SiGe (F-43m) at a substitutional S doping level of 3.7×10²⁰ cm⁻³ (Ge-site dopant fraction x = 1.56%), ordered alloy, periodic array of neutral dopants, at the undoped r2SCAN lattice, site symmetry -43m, no spin-orbit coupling by LAK on r²SCAN geometries (remark: not checked against measurements; another form is close in energy, and other methods may prefer it; its carriers are neither clearly free nor bound; the conduction band edge is ill-defined) → doping-induced energy shift of the bottom level of the split CB edge manifold -0.256 eV, fraction of conduction-band-edge spectral weight in the lowest of the split levels 33 %, shift of the second-lowest split CBM level upon doping 0.015 eV, unfolding weight of the second CBM sublevel in order of increasing energy 29 %, energy change from undoped to doped crystal for the third-lowest sublevel of the conduction band minimum 0.146 eV, share of spectral weight in the third-lowest sublevel of the split CBM 36 %
(2×1)-reconstructed Si(100) with one Br on every dimer atom after Br→F exchange of 6.8 per nm², 1.18 nm² cell by HSE06//r²SCAN+rVV10 (remark: r2SCAN+rVV10 missed its lab check on level shifts) → ΔE_vac vs. the unmodified surface (referenced to the potential deep in the slab) 0.82 eV
SiH3Cl* → SiH3* + Cl* step on Si-terminated t-WSi2(112) at a CO precoverage of 9.6 nm⁻², 1.24 nm² cell by r²SCAN+rVV10//rev-vdW-DF2 (remark: the same calculation in rev-vdW-DF2 missed its lab check on clean surfaces' barriers; the surface itself rearranges; the layer rearranges into a lower form than its reference; an adsorbed state may be short-lived; the layer has a lower arrangement that the search missed; counts from the reactant's rearranged layer; the top may be too high, as its layer is in a higher form than the reactant's; the search may have missed a lower arrangement of the layer; may include a further rebuilding of the surface; the layer is metastable) → barrier height from the adsorbed reactant to the transition state 1.31 eV
bare (10-10) face of beta-Si3N4, Ru atom (bonded to 10 C, and to Si of the surface) of intact adsorbed RuCp2, coverage 0.76 per nm² by PBEsol ΔSCF on r²SCAN+rVV10 geometries (remark: its lab check passed, but had no case like this; its calibration, in a metal, may not carry over; less sure, as electrons probably drifted into a level that the hole pulls down; less sure for a transition metal in a compound) → binding energy Eb of the ruthenium 3d5/2 level with respect to the vacuum level of the surface without adsorbates (calibrated to one measured line) 287.75 eV
beta-Ga2O3 [C2/m], Hf on Ga's site next to a vacancy of Ga, on the Ga site with 4 O neighbours at a mean 1.84 Å and the Ga site with 4 O neighbours at a mean 1.84 Å, net spin 1 μB at charge +1 and 2 μB at charge 0, in a metastable form at charge +1 by DD-r²SCAN (remark: it has rearranged away from the named sites; one charge is never the lowest (negative U); may be a broken-symmetry spin state; its two charges lie on unlike sites) → (1+/0) charge transition level above the VBM 1.03 eV, (1+/0) charge transition level below the CBM 4.51 eV
P42/nmc tetragonal ZrO2, Al on 12.5% of cation sites, compensating O vacancies on 3.12% of O sites, clamped to the polar phase's (111) plane at +2% biaxial strain, in its own lowest orientation, one quasi-random Zr28Al4O62 cell by HSE06 on r²SCAN+rVV10 geometries (remark: the same calculation in r2SCAN+rVV10 missed its lab check; the polar phase is strongly distorted; the tetragonal cell is distorted, and is tetragonal only on average) → energy relative to the polar o-phase (Pca2_1) film -15.4 meV per formula unit
reaction Ru(acac)(CO)* → Ru(acac)* + CO* on Al/Ru-terminated RuAl(110), acac: acetylacetonate by RPBE//rev-vdW-DF2 → barrier height from the adsorbed reactant to the transition state 0.40 eV
amorphous Nb2O5, reaction Nb-O + NH3 → Nb-NH2 + H-O of one molecule with one Nb-O bond, at the bond with the lowest transition state found by rev-vdW-DF2 on r²SCAN+rVV10 geometries (remark: barely checked against measurements; a learned potential made the glass; probably about 0.2 eV too low, to judge by coupled cluster on molecules; the search is unsure in glasses with a metal) → energy barrier relative to the most stable pre-reaction complex at the bond 1.20 eV